Calculated properties

[LDA on r²SCAN+rVV10 geometries] a shorted capacitor of wurtzite Al0.67Sc0.33N (0001) on Al(111) and under Ru(0001), 8 cation planes thick, ordered alloy with zigzag chains of the rarer cation, fcc Al and hcp Ru strained to fit the film, abrupt single-domain model (remark: not checked against measurements; an electrode reconstructed; such voltages were far off in lab checks, mostly with the wrong sign): top-minus-bottom electron barrier asymmetry at D = 0, expressed as a voltage = 0.50 V